formula; symmetry; system; method; remark; result
Ba2PdPtS12; P-1; -; r²SCAN-L; -; hole effective mass (harmonic mean over directions) 1.202 m0
AlGeP; P3m1; -; PBEsol; -; "hole effective mass (harmonic mean over directions) 0.159 m0; G_Hill 46.46 GPa; VRH Young's modulus 116.8 GPa; elastic constant C11 151.3 GPa; elastic constant C12 49.53 GPa"
Sr4Zn3HgO8; R-3m; -; r²SCAN; -; "hole effective mass (harmonic mean over directions) 1.354 m0; excess enthalpy over a mechanical mixture of R-3m SrZnO2 and R-3m SrHgO2 7.159 meV per atom"
Zr2Sn2S7Se; Pm; isolated sheet, 2 layers; rVV10; doubtful: the gap is so narrow that the bands may be inverted; hole effective mass (harmonic mean over directions) 0.516 m0
As2Se3; P-3m1; isolated sheet, 2 layers; LDA; -; hole effective mass (harmonic mean over directions) 0.257 m0
K2Au2ZrTe4; C222; -; r²SCAN; -; "hole effective mass (harmonic mean over directions) 0.701 m0; G_Hill 9.83 GPa; VRH Young's modulus 26.09 GPa; isotropic Poisson ratio (VRH) 0.327; longitudinal sound velocity vl (polycrystalline) 2.522 km/s; shear sound speed (polycrystalline) 1.280 km/s"
SrYCuSTe2; Cmcm; -; MVS; -; hole effective mass (harmonic mean over directions) 0.441 m0
Sb4S3Se3; Pmc21; isolated sheet, 1 layer; rev-vdW-DF2; -; hole effective mass (harmonic mean over directions) 0.340 m0
Hf3Zr3S2Se10; Cm; -; GLLB-SC; -; hole effective mass (harmonic mean over directions) 0.326 m0
Ge8Se2TeS5; Cm; -; HLE16; -; "hole effective mass (harmonic mean over directions) 0.243 m0; median optical transition energy 2.388 eV"
BaPbHfZrO6; F-43m; -; PBEsol; doubtful; hole effective mass (harmonic mean over directions) 1.579 m0
BeCd3Te2Se2; Cmm2; -; LDA; -; "hole effective mass (harmonic mean over directions) 0.512 m0; excess enthalpy over a mechanical mixture of P-43m BeCd3Se4 and P-43m BeCd3Te4 16.59 meV per atom"
Pb4CdS3Se2; I4mm; -; TPSS; -; hole effective mass (harmonic mean over directions) 0.241 m0
SrMg5Te5Se; Cm; -; PBEsol; -; "hole effective mass (harmonic mean over directions) 0.317 m0; excess enthalpy over a mechanical mixture of C2/m SrMg5Te6 and C2/m SrMg5Se6 11.04 meV per atom"
CaSe2O5; C2/c; -; BEEF-vdW; -; hole effective mass (harmonic mean over directions) 3.830 m0
Ba2SrLa4O9; R3; -; PBEsol; -; "hole effective mass (harmonic mean over directions) 2.688 m0; excess enthalpy over a mechanical mixture of R3 Ba3La4O9 and R3 Sr3La4O9 -1.626 meV per atom"
Ga3AlP2Sb2; Pm; -; r²SCAN; doubtful: the gap is so narrow that the bands may be inverted; hole effective mass (harmonic mean over directions) 0.144 m0
Zn3Cd3SeSTe4; Cm; -; r²SCAN; -; hole effective mass (harmonic mean over directions) 0.241 m0
InGa2AlS6; C2/c; -; LDA; doubtful; hole effective mass (harmonic mean over directions) 0.401 m0
KRb3Cu2Au2Cl4Br8; P-4m2; -; r²SCAN; -; hole effective mass (harmonic mean over directions) 0.249 m0
Bi2InSbSTe5; Pm; -; r²SCAN+D3(BJ); -; hole effective mass (harmonic mean over directions) 0.257 m0
Cu2La2O2SSe; P4mm; -; PBEsol; -; hole effective mass (harmonic mean over directions) 0.619 m0
Cd4HgS2Se3; Cm; -; PBEsol; -; "hole effective mass (harmonic mean over directions) 0.127 m0; excess enthalpy over a mechanical mixture of Cm Cd5S2Se3 and Cm Hg5S2Se3 3.416 meV per atom"
Zr2N2O; I4/mmm; -; LDA; doubtful; hole effective mass (harmonic mean over directions) 0.732 m0
Cs4BaCaCl4IBr3; Amm2; -; HSE06; doubtful; hole effective mass (harmonic mean over directions) 2.565 m0
NaLiBe2As2; P-3m1; -; TASK; -; hole effective mass (harmonic mean over directions) 0.357 m0
KNaLiLaI6; R3; -; PBEsol; doubtful; hole effective mass (harmonic mean over directions) 1.617 m0
InGa2TeSe2; Cm; isolated sheet, 2 layers; r²SCAN+D3(BJ); -; hole effective mass (harmonic mean over directions) 0.296 m0
K4Ca4As3P; I4mm; -; PBEsol; doubtful; hole effective mass (harmonic mean over directions) 1.198 m0
Cs3Rb2CuBi2; R-3m; -; PBEsol; -; "hole effective mass (harmonic mean over directions) 0.958 m0; G_Hill 6.04 GPa; VRH Young's modulus 15.77 GPa; elastic constant C11 26.22 GPa; elastic constant C12 10.13 GPa; elastic constant C13 3.46 GPa"
Al2Si2S5O; Cm; -; BEEF-vdW; doubtful; hole effective mass (harmonic mean over directions) 0.647 m0
BaCa3Au2O4Cl2; Pm; -; PBEsol; -; "hole effective mass (harmonic mean over directions) 2.989 m0; G_Hill 19.55 GPa; VRH Young's modulus 52.48 GPa; frequency of the highest optical mode at Γ in the computed cell 606.5 1/cm; excess enthalpy over a mechanical mixture of R-3m Ba2AuO2Cl and R-3m Ca2AuO2Cl 27.91 meV per atom; isotropic Poisson ratio (VRH) 0.342"